## wurtzite AlN in which Si replaces 2.08% of the cations and C replaces 2.08% of the anions, unstressed, disorder represented by a single Al47SiCN47 quasirandom cell
r2SCAN results
static dielectric constant perpendicular to c at fixed strain: 7.85
static dielectric constant parallel to c at constant strain, ε_∥^S: 9.29

## Dy-doped wurtzite AlN with Dy on 33.3% of cation sites, unstressed, disorder represented by a single Al32Dy16N48 quasirandom cell
r2SCAN results
static dielectric constant perpendicular to c at fixed strain: 10.29
static dielectric constant parallel to c at constant strain, ε_∥^S: 13.33